With optB88-vdW//rev-vdW-DF2, we obtain for the reaction chd* → cyclo[CH2CHCHCHCHCH]* + H* on Rh(111) precovered with 7.9 CO per nm² (1.01 nm² cell, chd: 1,3-cyclohexadiene) (remark: the same calculation in rev-vdW-DF2 missed its lab check on clean surfaces' barriers) an activation energy from the adsorbed reactant of 0.30 eV and a reverse barrier height, Eb,rev, from products at infinite separation on the surface of 0.52 eV.